First-principles data

We ran r²SCAN on hexagonal ScSe (scandium monoselenide) (P63/mmc) and found that its absorptive part of the interband relative permittivity at 0.5 eV is 25, its absorptive part of the interband relative permittivity at 0.75 eV is 27, its absorptive part of the interband relative permittivity at 1 eV is 21, its absorptive part of the interband relative permittivity at 1.25 eV is 15, its absorptive part of the interband relative permittivity at 1.5 eV is 12 and its absorptive part of the interband relative permittivity at 2 eV is 5.4.
We ran r²SCAN on cubic AgAuZnGa (F-43m) and found that its absorptive part of the interband relative permittivity at 3 eV is 12 and its absorptive part of the interband relative permittivity at 5 eV is 2.9.
When rhombohedral CuAlSe2 (copper aluminum selenide) (R3m) is calculated with r²SCAN, the absorptive part of the interband relative permittivity at 0.5 eV is 1.5, the absorptive part of the interband relative permittivity at 0.75 eV is 0.70, the absorptive part of the interband relative permittivity at 1 eV is 0.50, the absorptive part of the interband relative permittivity at 1.25 eV is 0.60, the absorptive part of the interband relative permittivity at 1.5 eV is 0.73 and the absorptive part of the interband relative permittivity at 2 eV is 2.4.
When La4Sb2AsS (P2/m) is calculated with r2SCAN+rVV10, the absorptive part of the interband relative permittivity at 0.5 eV is 0.99, the absorptive part of the interband relative permittivity at 0.75 eV is 0.50, the absorptive part of the interband relative permittivity at 1 eV is 0.64, the absorptive part of the interband relative permittivity at 1.25 eV is 2.4, the absorptive part of the interband relative permittivity at 1.5 eV is 5.6 and the absorptive part of the interband relative permittivity at 2 eV is 7.6.
When rhombohedral Ca3ScRh8 (R3m) is calculated with r²SCAN, the absorptive part of the interband relative permittivity at 3 eV is 12 and the absorptive part of the interband relative permittivity at 5 eV is 5.7.
When tetragonal ZrTa4Mn5 (P4/mmm) is calculated with r²SCAN, the absorptive part of the interband relative permittivity at 0.5 eV is 26, the absorptive part of the interband relative permittivity at 0.75 eV is 14, the absorptive part of the interband relative permittivity at 1 eV is 13, the absorptive part of the interband relative permittivity at 1.25 eV is 14, the absorptive part of the interband relative permittivity at 1.5 eV is 23 and the absorptive part of the interband relative permittivity at 2 eV is 34.
When orthorhombic ZrSbSe (Immm) is calculated with r²SCAN, the absorptive part of the interband relative permittivity at 3 eV is 17 and the absorptive part of the interband relative permittivity at 5 eV is 12.
When orthorhombic Sr3Pd4In4 (Immm) is calculated with r²SCAN, the absorptive part of the interband relative permittivity at 0.5 eV is 55, the absorptive part of the interband relative permittivity at 0.75 eV is 38, the absorptive part of the interband relative permittivity at 1 eV is 29, the absorptive part of the interband relative permittivity at 1.25 eV is 31, the absorptive part of the interband relative permittivity at 1.5 eV is 24 and the absorptive part of the interband relative permittivity at 2 eV is 11.
We ran r²SCAN on UIr3 (Pm-3m) and found that its absorptive part of the interband relative permittivity at 3 eV is 22 and its absorptive part of the interband relative permittivity at 5 eV is 14.
We ran r²SCAN on rhombohedral BaCu3 (R-3m) and found that its absorptive part of the interband relative permittivity at 3 eV is 6.3 and its absorptive part of the interband relative permittivity at 5 eV is 4.1.
We ran r²SCAN on rhombohedral Pt4AuZn10 (R-3m) and found that its absorptive part of the interband relative permittivity at 0.5 eV is 54, its absorptive part of the interband relative permittivity at 0.75 eV is 29, its absorptive part of the interband relative permittivity at 1 eV is 36, its absorptive part of the interband relative permittivity at 1.25 eV is 33, its absorptive part of the interband relative permittivity at 1.5 eV is 32 and its absorptive part of the interband relative permittivity at 2 eV is 13.
When tetragonal TiIr3Al2 (P4/mmm) is calculated with r²SCAN, the absorptive part of the interband relative permittivity at 0.5 eV is 23, the absorptive part of the interband relative permittivity at 0.75 eV is 15, the absorptive part of the interband relative permittivity at 1 eV is 7.5, the absorptive part of the interband relative permittivity at 1.25 eV is 10, the absorptive part of the interband relative permittivity at 1.5 eV is 19 and the absorptive part of the interband relative permittivity at 2 eV is 15.